DFT results

Compound & System & Functional & Remark & Result \\
\hline
first intermediate in the aqueous cleavage of the Si-Si bond of SiH2F-SiH3 (a cluster model of silicon) by OH⁻ & 3 further explicit waters, etchant at 1 mol/L, associative path; at this point: adduct & B3LYP-D4/C-PCM & - & Si–Si distance to the leaving group 2.361 angstrom; Si–O bond distance (new bond) 1.807 angstrom; entering group–reaction centre–leaving group bond angle 97 deg \\
third intermediate in the aqueous cleavage of the Si-Si bond of SiH(OSiH3)(SiH3)-SiH3 (a cluster model of silicon's native oxide) by F⁻ & 3 further explicit waters, etchant at 1 mol/L, associative path; at this point: with the bond broken and a new group on the center & B3LYP-D4/C-PCM & - & Si–Si distance to the leaving group 4.301 angstrom; Si–F bond distance (new bond) 1.707 angstrom; entering group–reaction centre–leaving group bond angle 134 deg \\
the first transition state in the aqueous cleavage of the Si-Si bond of SiH2(OH)-SiH3 (a cluster model of silicon) by F⁻ & 3 further explicit waters, etchant at 1 mol/L, associative path; at this point: Si-F forms & B3LYP-D4/C-PCM & - & Si–Si distance to the leaving group 2.343 angstrom; magnitude of the imaginary wavenumber 119 cm^-1; d(Si–F) of the forming bond 2.256 angstrom; angle between the incoming and leaving groups at the reaction center 77 deg \\
second transition state in the aqueous oxidation of the Si-Si bond of SiH-Si at a corner of a ten-atom cage cut from silicon and capped with H, as on a (111) face (a cluster model of silicon) by HO2⁻ & 3 further explicit waters, etchant at 1 mol/L, multistep oxidation; at this point: Si-O forms, Si-Si breaks and O-O breaks & B3LYP-D4/C-PCM & - & Si–Si distance to the leaving group 2.532 angstrom; magnitude of the imaginary wavenumber 375 cm^-1; d(Si–O) of the forming bond 2.575 angstrom; angle between the incoming and leaving groups at the reaction center 40 deg \\
the transition state in the aqueous oxidation of the Si-Si bond of Si(SiH3)2(OH)-SiH3 (a cluster model of silicon) by H2O2 & no further explicit waters, etchant at 1 mol/L, one-step oxidation; at this point: 2 Si-O bonds form, Si-Si breaks, O-O breaks and H transfer & B3LYP-D4/C-PCM & a closed shell was kept, though an open one is lower & Si–Si distance to the leaving group 2.484 angstrom; magnitude of the imaginary wavenumber 529 cm^-1; d(Si–O) of the forming bond 1.979 angstrom; angle between the incoming and leaving groups at the reaction center 68 deg \\
third transition state in the aqueous cleavage of the Si-Si bond of SiH(OSiH3)2-SiH3 (a cluster model of silicon's native oxide) by HF2⁻ & 3 further explicit waters, etchant at 1 mol/L, associative path; at this point: 2 H transfers & B3LYP-D4/C-PCM & - & Si–Si distance to the leaving group 4.061 angstrom; magnitude of the imaginary wavenumber 329 cm^-1 \\
second transition state in the aqueous cleavage of the Si-Si bond of SiH2-SiH2 in the ring SiH2(SiH2)3 (a cluster model of amorphous silicon) by HF2⁻ & 3 further explicit waters, etchant at 1 mol/L, associative path; at this point: Si-Si breaks & B3LYP-D4/C-PCM & - & Si–Si distance to the leaving group 2.906 angstrom; magnitude of the imaginary wavenumber 53 cm^-1 \\
second transition state in the aqueous oxidation of the Si-Si bond of Si(SiH3)2(OH)-SiH3 (a cluster model of silicon) by H2O2 with HCl & 3 further explicit waters, etchant at 1 mol/L, its parts already together, multistep oxidation; at this point: Si-O forms, Si-Si breaks, O-O breaks and 2 H transfers & B3LYP-D4/C-PCM & - & Si–Si distance to the leaving group 2.486 angstrom; magnitude of the imaginary wavenumber 430 cm^-1 \\
first intermediate in the aqueous oxidation of the Si-Si bond of Si(SiH3)3-SiH3 (a cluster model of silicon) by HO2⁻ & 3 further explicit waters, etchant at 1 mol/L, multistep oxidation; at this point: with the bond whole & B3LYP-D4/C-PCM & - & Si–Si distance to the leaving group 2.357 angstrom \\
the first transition state in the aqueous oxidation of the Si-Si bond of SiH3-SiH3 (a cluster model of silicon) by H2O2 with NH3 & 3 further explicit waters, etchant at 1 mol/L, its parts already together, multistep oxidation; at this point: Si-O forms & B3LYP-D4/C-PCM & - & Si–Si distance to the leaving group 2.352 angstrom; magnitude of the imaginary wavenumber 74 cm^-1; d(Si–O) of the forming bond 2.142 angstrom; angle between the incoming and leaving groups at the reaction center 86 deg \\
first transition state in the aqueous oxidation of the Si-Si bond of SiH2F-SiH3 (a cluster model of silicon) by H2O2 & 3 further explicit waters, etchant at 1 mol/L, multistep oxidation; at this point: Si-O forms and 2 H transfers & B3LYP-D4/C-PCM & - & Si–Si distance to the leaving group 2.358 angstrom; magnitude of the imaginary wavenumber 508 cm^-1; d(Si–O) of the forming bond 1.919 angstrom; angle between the incoming and leaving groups at the reaction center 92 deg \\
the second transition state in the aqueous oxidation of the Si-Si bond of SiH2(OH)-Si(SiH3)2GeH3 (a cluster model of SiGe) by peracetic acid & 3 further explicit waters, etchant at 1 mol/L, multistep oxidation; at this point: Si-O forms, Si-Si breaks and O-O breaks & B3LYP-D4/C-PCM & - & Si–Si distance to the leaving group 2.429 angstrom; magnitude of the imaginary wavenumber 360 cm^-1 \\